Computed values

The (001) surface plane of RhLaGe [No. 12] (15.6 Å thick layer) was studied in HSE06 (remark: doubtful: it includes the strain energy of another functional's geometry), where its surface energy per unit area equals 0.85 J/m^2.

The (010) surface plane of AgCaGe₂ [No. 11] (8.5 Å thick layer) was studied in LDA, where its surface energy per unit area equals 0.94 J/m^2.

The (10-10) surface of Sc4AgCu2Ga [R-3m] (5.4 Å film) was studied in HSE06 (remark: doubtful: it includes the strain energy of another functional's geometry), where its surface energy per unit area equals 1.46 J/m^2.

Within HSE06, the (010) surface plane of NiW₂B₂ [No. 71] (6.8 Å thick layer) (remark: doubtful: it includes the strain energy of another functional's geometry) is found to have a surface energy per unit area of 3.44 J/m^2.

The (100) surface plane of Pt₅Ta [No. 65] (9.8 Å thick layer) was studied in HSE12 (remark: doubtful: it includes the strain energy of another functional's geometry), where its surface energy per unit area equals 2.43 J/m^2.

Within r²SCAN, the (100) surface plane of CuTi₂H₂ [No. 139] (4.7 Å thick layer) is found to have a surface energy per unit area of 2.00 J/m^2.

The (001) surface plane of AuPt₅Ca₆ [No. 71] (14.7 Å thick layer) was studied in r²SCAN, where its surface energy per unit area equals 0.86 J/m^2.

Within MACE-MPA-0 (machine-learned potential), the (111) surface plane of Tl₃Ca [No. 221] (5.5 Å thick layer) is found to have a surface energy per unit area of 0.38 J/m^2.

The (110) surface of half-Heusler TaCoSn [F-43m] (10.4 Å film) was studied in r²SCAN, where its surface energy per unit area equals 2.41 J/m^2.

Within r²SCAN, the (112̄0) surface plane of Au₂MgBa [No. 166] (14.1 Å thick layer) is found to have a surface energy per unit area of 0.70 J/m^2.

Within r2SCAN-L, the (100) surface plane of ZnNiYSi₂ [No. 119] (7.8 Å thick layer) (remark: doubtful: it includes the strain energy of another functional's geometry) is found to have a surface energy per unit area of 1.55 J/m^2.

The (101̄0) surface plane of InCuLu [No. 189] (18.9 Å thick layer) was studied in HSE06 (remark: doubtful: it includes the strain energy of another functional's geometry), where its surface energy per unit area equals 1.47 J/m^2.

Within PBEsol, the (001) surface plane of InCa₃N₃ [No. 63] (5.0 Å thick layer) is found to have a surface energy per unit area of 0.63 J/m^2.

Within r2SCAN+D3(BJ)+SOC, the (311) surface plane of Pt₃Mg [No. 221] (10.6 Å thick layer) (remark: doubtful: it includes the strain energy of another functional's geometry) is found to have a surface energy per unit area of 2.46 J/m^2.

The (001) surface plane of Al (aluminium) [No. 213] (6.9 Å thick layer) was studied in EAM (force field), where its surface energy per unit area equals 0.93 J/m^2. Experimentally, Al (fcc, Fm-3m) has a mean surface energy of 1.169 J/m² (polycrystal, ultrasonic measurement).

Within HSE06, the (110) surface of RuCoCuAl [F-43m] (8.2 Å film) (remark: doubtful: it includes the strain energy of another functional's geometry) is found to have a surface energy per unit area of 1.50 J/m^2.